Computed values

β-Si3N4(0001) with 6.0 NH2 and 6.0 NH per nm², surface N atom (bonded to H and Si, and to Ti of the adsorbate; accepting an H bond from N; 0.1 Å above the adsorbate-free surface's top heavy atom) beside intact adsorbed TiI4, coverage 0.67 per nm² / r2SCAN on r2SCAN+rVV10 geometries (remark: a bond of the surface opens) / Bader charge on N in the ground state -1.69 e / Bader atomic charge q(N) in the core-hole final state, hole charge counted -1.46 e